Calculated properties

Calculations on the O_N-Vac_Al complex in aluminium nitride (AlN) (charge +1, spin 3/2, about Cs symmetry, nucleus: Al with 4 N at 1.87 to 1.89 Å, 1.89 Å from the atom with the most spin, mean of 2 alike) with DD-PBE0 on HSE06 geometries (remark: a state with opposed spins is lower; the ground state is unsure; the isotropic part lacks core polarization) yield an a_iso(²⁷Al) of -9.75 MHz and a ²⁷Al dipolar hyperfine coupling b (A_∥ = a_iso + 2b) of 0.30 MHz.
Calculations on a Mg_Al center in corundum (aluminium oxide) (charge 0, spin 1/2, about C1 symmetry, nucleus: Al with 6 O at 1.83 to 2.05 Å, 2.05 Å from the atom with the most spin) with r2SCAN on HSE06 geometries (remark: the isotropic part lacks core polarization) yield an a_iso(²⁷Al) of -8.40 MHz and a ²⁷Al dipolar hyperfine coupling b (A_∥ = a_iso + 2b) of 0.56 MHz.